Compound, Space group, Functional, Remark, Volume [Å³/atom]
Sb4In2Se3S5Cl2, P1, PET-OMAD-S (machine-learned potential), -, 22.9
hexagonal HfZrGe, P-62m, MACE-MPA-0 (machine-learned potential), -, 19.6
cubic ordered Hf0.5Zr0.5W2, F-43m, HSE12s, -, 18.3
Fe2Co3Pt4, C2/m, EAM (force field), -, 12.6
monoclinic AgIr2Cu21, P2/m, r2SCAN, -, 12.0
trigonal hafnium tungstate, P-3m1, PET-OMat-S+D3(BJ) (machine-learned potential), -, 17.0
monoclinic BiSb3S2Se2Te2, Pm, r2SCAN+D3(BJ), -, 28.7
tetragonal Sc3Cu2, P4/mmm, r2SCAN, -, 18.7
triclinic Ga4Al2PSb4As, P1, r2SCAN, -, 26.3
TiNi2Al5, I4/mmm, MEAM (force field), doubtful: it relaxed to a cell whose proportions differ from the given one's by over 8%, 14.2
Zr12In2BiSb, Fm-3, r2SCAN, -, 22.6
orthorhombic TiSbTe, Immm, r2SCAN, -, 23.4
tetragonal Pt5Al, P4/mmm, MACE-MPA-0 (machine-learned potential), -, 15.2
Ga4As2PBi, P-42m, PBEsol+D3, -, 23.9
triclinic B5P2AsSb2, P1, r2SCAN, -, 14.4
trigonal Pt2AgSe3, P-3m1, PET-OMat-S+D3(BJ) (machine-learned potential), -, 19.9